Computed values

[GGA-PBEsol] wolframite-type MgWO4 (remark: doubtful): directionally averaged hole effective mass (harmonic mean) = 3.740 m0